Simulation summary

crystal & system & method & valence band maximum below the vacuum level [eV] \\
\hline
(110)-oriented high-pressure orthorhombic FeP$_{4}$ surface & thickness t = 8.9 Å & r2SCAN & 5.50 \\